Simulation summary

Q: What does RPA@r²SCAN give for TaTiW4 [C2/m]?
A: The enthalpy of formation is 0.0 eV per atom.

Task: estimate the HSE06 result for monoclinic SiO2 [P21/c].
Answer: conduction-band effective mass 0.50 m_0
In the lab, SiO2 (amorphous) shows an electron mass of 0.5 m_e (film, tunnelling effective mass, thermally grown thin oxide, Fowler-Nordheim tunnelling).

Task: estimate the GFN1-xTB (tight binding) result for monoclinic WTiS4 [Cm] (remark: doubtful: it relaxed to a cell whose proportions differ from the given one's by over 8%).
Answer: mean atomic volume 17 Å³/atom

Task: estimate the LDA result for rhombohedral Mg2ScBiO6 [R3].
Answer: directionally averaged hole effective mass (harmonic mean) 2.163 m_0